Computed values

When Al2 Mg1 Pd1 (space group Fm-3m, #225) is calculated with r2SCAN, the density is 4.91 g/cm3, the signed distance to the hull of all other phases (positive above) is 228 meV per atom, the atomisation energy per atom is 3.56 eV per atom and the Fermi-level density of states is 0.43 per eV per atom. When Cu3 Mo1 O6 (space group P1, #1) is calculated with r2SCAN, the volume is 10.9 Å³ per atom.